DFT results

In4Pd in P4/nbm, tetragonal, (101) slab, 8.5 Å thick layer by GGA-PBEsol -> surface energy 0.72 J/m²
AgGaPd2, slab cut parallel to the (110) plane, ~8 Å thick, outermost Ag replaced by Li by GGA-PBEsol -> work function 4.33 eV
GaHf5 in Cmmm, orthorhombic, Li(Ga), 1 out of 6 by GGA-PBEsol -> substitution energy 1.99 eV
AlCu in P2_1/m, monoclinic, (010) slab, 11.9 Å thick layer by HSE12 -> theoretical band gap 0.00 eV; vs experimental value: bulk AlCu (C2/m): band gap = 0 eV (metallic, no gap)
Ag6Au5Cu in Immm, orthorhombic, (001) slab, 12.0 Å thick layer by HSE -> density of states within about 0.2 eV of the Fermi level 0.250 states/eV per atom
CdGeLi2 in Fm-3m, cubic, V(Ge)^{×}, supercell size: 32 atoms by r²SCAN -> mean outward shift of the defect site's first shell of neighbours 0.005 Å, largest shift of a host atom 0.082 Å
Ca5MnSe6 in C2/m, monoclinic, Se(i)^{×}, supercell size: 36 atoms by EV93 -> net spin moment of the cell 15 μB, largest spin moment on one atom 4.410 μB
CrIrMnSi in F-43m, cubic, As(Si), 1 out of 8 by GGA-PBEsol (remark: doubtful) -> substitution energy 1.55 eV
alpha-copper(II) orthovanadate, Mo(V), 1 out of 4 by PBEsol0 -> theoretical gap between filled and empty levels 1.142 eV, net spin moment of the cell 5 μB, largest spin moment on one atom 0.765 μB
lutetium disilicate (Lu2Si2O7) in P2_1/c, monoclinic by r2SCAN+rVV10 -> electron effective mass 0.46 electron masses
CaY2As2 in P4/mbm, (100) surface, 7.8 Å film by r²SCAN -> mean distance to the nearest neighbour 2.800 Å, distance between the film's outermost nuclei 6.111 Å, shortest distance between two atoms 2.775 Å
AsBa2GeN in P2_1/m, monoclinic by optPBE-vdW (remark: doubtful: it includes the strain energy of another functional's geometry) -> formation energy -0.83 eV per atom
BaCuMg in P-62m, hexagonal by GGA-PBEsol -> volume 27.2 Å³ per atom
Cd2MgS3 in Cmc2_1, orthorhombic, (010) slab, 7.1 Å thick layer by HSE -> mean distance to the nearest neighbour 2.420 Å, distance between the film's outermost nuclei 5.272 Å, shortest distance between two atoms 2.341 Å
CoNi in P-3m1, trigonal, Ni(Co)^{×}, in the nickel-rich limit, using a cell of 36 atoms by GGA-PBEsol -> formation energy 0.02 eV
FePtPdNi5 in Amm2, Au substituting for Pt, 1 in 4 by optPBE-vdW -> density of states within about 0.4 eV of the Fermi level 1.194 states/eV per atom, net spin moment of the cell 25.32 μB, largest spin moment on one atom 2.906 μB